Calculated properties

When Hf(NO3)4 adsorbed on a full inhibitor layer of (dimethylamino)trimethylsilane (bound by SiMe3(NMe2) + H* → SiC3H9* + C2H7N; 2.5 per nm²), less one molecule per cell, on a-HfO2 slab with 6.7 surface OH per nm² (A = 1.19 nm² per cell) is calculated with optB88-vdW//r²SCAN+rVV10 (remark: not checked against measurements; one patch of a glass that a learned potential made), the non-dissociative adsorption energy (negative if bound) is -2.14 eV.